{"formula": "(0001) delafossite RhPdO2 surface", "case": "top layer Pd, then O", "xc": "r2SCAN meta-GGA", "vacuum work function [eV]": 4.1}
{"formula": "Ca4As2S", "sg": "I-42d", "case": "(100) surface, ending in half a plane of Ca over 2 S, from the bulk band edges", "xc": "HSE06 hybrid DFT", "VBM depth below vacuum [eV]": 3.7}
{"formula": "antimony(III) sulfide", "sg": "#12", "case": "sulfur self-interstitial, growth conditions giving the lowest defect formation energy", "xc": "r2SCAN+rVV10 with HSE06 band edges", "remark": "further charges may be stable", "formation energy at the VBM for charge state +2 [eV]": 0.31, "formation energy at the VBM for charge state 0 [eV]": 1.47, "formation energy at the VBM for charge state -2 [eV]": 2.92}
{"formula": "BiAc2Rb3S6", "sg": "#12", "case": "actinium-on-rubidium antisite defect, Wyckoff position 4g (0, 0.33, 0)", "xc": "r2SCAN+rVV10 with HSE06 band edges", "remark": "further charges may be stable", "E(2+/+) - E_VBM [eV]": 2.39, "E_CBM - E(2+/+) [eV]": 1.37}